Task: estimate the r2SCAN result for AuInHfO₅ (space group #12).
Answer: volume 16 Å^3/atom

Q: What does r2SCAN+U give for Fe₂Ga₂VO₈ (space group #8)?
A: The net spin moment is 0.0 μB/atom.